Calculated properties

MoReS₄, sheet, biaxial in-plane strain ε = +1.5% by r2SCAN+SOC → WF 4.48 eV